ωB97X-D3(BJ) run on gaseous Ti(OMe)4(NHMe2)⁺, doublet, in loosely held pieces, cation of: (dimethylamine)tetramethoxotitanium (remark: DFT may falsely share the charge between the ion's pieces) finished: Hirshfeld partial charge on titanium = 0.67 e, Hirshfeld ρs(Ti) = 0.00